First-principles data

Au1 Cu2 La2 in P4/mbm by r²SCAN+SOC -> N(E) within ~0.4 eV of EF 0.727 states/eV per atom